Within r2SCAN ΔSCF on r2SCAN+rVV10 geometries, a Zr atom (bonded to 4 N, and to O of the surface) of intact adsorbed Zr(NMe2)4 on bare MgO(100) (coverage 0.71 per nm²) (remark: its lab check passed, but had no case like this; its calibration, in a metal, may not carry over; less sure for a transition metal in a compound) is found to have a binding energy Eb of the zirconium 3d5/2 level with respect to the vacuum level of the surface without adsorbates (calibrated to one measured line) of 185.10 eV.
A surface Zr atom (bonded to 6 O, and to C of the adsorbate; 1.6 Å below the adsorbate-free surface's top heavy atom) beside intact adsorbed pyrrole on hydroxylated m-ZrO₂(1̄11) at a bridging OH coverage of 4.5 nm⁻² (at a coverage of 0.75/nm²) was studied in PBEsol ΔSCF on r2SCAN+rVV10 geometries (remark: its lab check passed, but had no case like this; its calibration, in a metal, may not carry over; less sure for a transition metal in a compound), where its binding energy Eb of the zirconium 3d5/2 level with respect to the vacuum level of the surface without adsorbates (calibrated to one measured line) equals 185.58 eV.
Within RPBE ΔSCF on r2SCAN+rVV10 geometries, a Zr atom (bonded to 4 N, and to Cu of the surface) of intact adsorbed Zr(NMe2)4 on pristine Cu(111) (at a coverage of 0.67/nm²) (remark: its lab check passed, but had no case like this; its calibration, in a metal, may not carry over; less sure for a transition metal in a compound) is found to have a Zr 3d5/2 binding energy (referenced to the Fermi level, calibrated to one measured line) of 180.27 eV.
Within PBEsol ΔSCF on r2SCAN+rVV10 geometries, a Zr atom (bonded to 4 Cl, and to 2 O of the surface) of intact adsorbed ZrCl4 on AlN (101̄0) face with all top aluminum sites singly occupied by OH and all top nitrogen sites singly occupied by hydrogen (at a coverage of 1.08/nm²) (remark: its lab check passed, but had no case like this; the surface is metastable, as it has a lower form; its calibration, in a metal, may not carry over; less sure for a transition metal in a compound) is found to have a binding energy Eb of the zirconium 3d5/2 level with respect to the vacuum level of the surface without adsorbates (calibrated to one measured line) of 186.70 eV.
A Zr atom (bonded to 4 N, and to Ni and Si of the surface) of intact adsorbed Zr(NEtMe)4 on bare Pnma-NiSi(010) (shortest cell edge along b) (at a coverage of 0.44/nm²) was studied in PBEsol ΔSCF on r2SCAN+rVV10 geometries (remark: its lab check passed, but had no case like this; the thin slab distorts; the surface is metastable, as it has a lower form; partly dissociated, with a bond stretched by over 18%; its calibration, in a metal, may not carry over; less sure for a transition metal in a compound), where its Zr 3d5/2 binding energy (referenced to the Fermi level, calibrated to one measured line) equals 180.40 eV.
Within PBEsol ΔSCF on r2SCAN+rVV10 geometries, a Zr atom (bonded to 4 N, and to O of the surface) of intact adsorbed Zr(NMe2)4 on amorphous Al₂O₃ with a surface OH density of 7.2 nm⁻² (at a coverage of 0.45/nm²) (remark: its lab check passed, but had no case like this; one small patch, and a learned potential made the glass; the surface is metastable, as it has a lower form; its calibration, in a metal, may not carry over; at best metastable, as a reacted form is lower; less sure for a transition metal in a compound) is found to have a binding energy Eb of the zirconium 3d5/2 level with respect to the vacuum level of the surface without adsorbates (calibrated to one measured line) of 185.52 eV.